compound & symmetry & functional & compression modulus [GPa] \\
\hline
Hf$_3$IrN & #63 & r²SCAN & 201 \\
V36CrRh17C18 & P-6m2 & r²SCAN & 252 \\
Ag$_7$Sn$_3$ & #12 & r2SCAN+rVV10 & 91 \\
Ca$_2$Rh$_3$ & #64 & r²SCAN & 89 \\
Pt3Bi4Se2 & P31m & r2SCAN+rVV10 & 58 \\
Ba$_2$PdAl & #160 & r2SCAN+rVV10 & 16 \\
RbAg2SbS4 & P3221 & r²SCAN & 35 \\
TlSeS2 & P1 & r2SCAN+rVV10 & 16 \\